Computed values

glassy zirconium lanthanum tantalum hafnium oxide (Zr₀.₄₅La₀.₂₃Ta₀.₁₈Hf₀.₁₄O₁.₉₇₅)
functional: r2SCAN
remark: a learned potential made the glass
static dielectric constant ε0: 21.774